stannite Cu<sub>2</sub>CdSnSe<sub>4</sub>, +4.5% axial strain in the [001] direction / SOGGA / energy difference ΔE with respect to the unstrained lattice: 5.462 meV/atom / stress along the uniaxial loading direction (positive for tension): 1.746 GPa
zinc blende ZnS in F-43m, biaxially strained by -1% in the (111) plane / PET-MAD-S 1.6 (machine-learned potential) / energy difference ΔE with respect to the unstrained lattice: 1.837 meV/atom / mean in-plane stress (negative in compression): -1.557 GPa
Cs<sub>2</sub>Cd<sub>2</sub>SPo<sub>2</sub> in C2/m, +2% axial strain in the [001] direction / r2SCAN meta-GGA / energy difference ΔE with respect to the unstrained lattice: 0.872 meV/atom / stress along the uniaxial loading direction (positive for tension): 0.331 GPa
Ca<sub>2</sub>ZnNi<sub>2</sub> intermetallic in Immm, biaxially strained by -0.8% in the (100) plane / SevenNet-l3i5 (machine-learned potential) / energy difference ΔE with respect to the unstrained lattice: 0.650 meV/atom / mean in-plane stress (negative in compression): -0.695 GPa